Simulation summary

Compound & Symmetry & System & Theory & Remark & Volume [Å³/atom] \\
\hline
Cr1 N2 Nb1 & R$\bar{3}$m, #166 & 15 GPa & r²SCAN & doubtful: it relaxed to a cell whose proportions differ from the given one's by over 8% & 9.4 \\